Calculated properties

| Compound | Space group | Functional | Volume [Å³/atom] |
|---|---|---|---|
| Pd2Tl | P6_3/mmc, no. 194 | r²SCAN | 17.5 |